Computed values

At the r2SCAN on r2SCAN+rVV10 geometries level, a free-standing (111) slab of polar orthorhombic (Pca21) Hf$_{0.5}$Zr$_{0.5}$O$_2$ with 6 cation layers (polar axis c, Hf and Zr in alternate planes, with 1 × (OH⁻ added on the positive face and H⁺ added on the negative face), doped with 1 Ge for Hf per 45 Å² cell, dopants in the outermost cation layer at the polarization's positive face) (remark: the same calculation in r2SCAN+rVV10 missed its lab check) shows an energy change on moving Ge from the film's middle to the site, negative if favorable of -0.745 eV per Ge.